Calculated properties

Crystal, Space group, Method, Shortest Cu–S bond length [angstrom], Shortest Rh–S bond length [angstrom], Shortest Sn–S bond length [angstrom]
CuRhSnS4, Imma, r2SCAN, 2.30, 2.39, 2.53